{"compound": "Sc3SeS2", "space_group": "Immm", "method": "DFT-HSE06", "mean density of states in a window of roughly ±0.2 eV centred on EF [states/eV per atom]": 0.411, "G_Hill [GPa]": 54.21, "Young's modulus (Voigt–Reuss–Hill average) [GPa]": 137.9, "Poisson's ratio νH in the Hill approximation": 0.272, "longitudinal wave velocity of the polycrystalline aggregate [km/s]": 6.424, "shear sound speed (polycrystalline) [km/s]": 3.595}
{"compound": "SnGe₄", "space_group": "R3m, rhombohedral", "system": "at 3 GPa", "method": "BLYP", "mean density of states in a window of roughly ±0.2 eV centred on EF [states/eV per atom]": 0.069}